Calculated properties

the gas-phase dissociative electron attachment e⁻ + Me2C=CH2 → CH3CCH2 + CH3⁻, parent molecule: isobutene; B2GP-PLYP-D3(BJ)//ωB97X-D3(BJ) (remark: not checked against measurements); thermochemical threshold at 0 K: 4.19 eV
dissociative electron attachment to gas-phase ScH2 yielding ScH⁻ + H; PBE0-D3(BJ)//ωB97X-D3(BJ) (remark: not checked against measurements); thermochemical threshold at 0 K: 1.99 eV
gas-phase dissociative electron attachment e⁻ + TiCl3(OEt) → TiCl3⁻ + OEt; B2GP-PLYP-D3(BJ)//ωB97X-D3(BJ) (remark: not checked against measurements; a structure keeps a stray imaginary mode); thermochemical threshold at 0 K: 2.32 eV
gas-phase ion-pair formation e⁻ + SbH2(OMe) → SbH2⁻ + OCH3⁺ (rearranged) + e⁻; ωB97M-V//ωB97X-D3(BJ) (remark: not checked against measurements); thermochemical threshold at 0 K: 8.51 eV